DFT results

formula & symmetry & functional & mean Sr–neighbor distance (2 nearest neighbors) [Å] & mean Ba–neighbor distance (2 nearest neighbors) [Å] \\
\hline
BaSr3O2I4 & Cm & PBE & 2.392 & 2.568 \\